Within DFT (r2SCAN), cubic TaTiWMo intermetallic (No. 216) is found to have an EPC constant λ of 0.786 and an electron mean free path at room temperature of 4.128 nm.
pyrite-type SiP2 was studied in DFT (r2SCAN), where its EPC constant λ equals 0.165 and its electron mean free path at room temperature equals 19.38 nm.
Within DFT (r2SCAN), ScPtZn (Cmcm) is found to have an EPC constant λ of 0.291 and an electron mean free path at room temperature of 9.875 nm.
Within DFT (r2SCAN), BaAlAuGa2 (Imm2) is found to have an EPC constant λ of 0.515 and an electron mean free path at room temperature of 7.049 nm.
CuAg3 (Pm-3m) was studied in DFT (r2SCAN), where its EPC constant λ equals 0.170 and its electron mean free path at room temperature equals 35.69 nm.
Within DFT (r2SCAN), HfZrTi2Si4 (Pm) is found to have an EPC constant λ of 0.137 and an electron mean free path at room temperature of 15.29 nm.
cubic Pd7Cu intermetallic (No. 225) was studied in DFT (r2SCAN), where its EPC constant λ equals 0.323 and its electron mean free path at room temperature equals 8.397 nm.
cubic TaNbV4 intermetallic (No. 216) was studied in DFT (r2SCAN) (remark: doubtful), where its EPC constant λ equals 1.417 and its electron mean free path at room temperature equals 1.445 nm.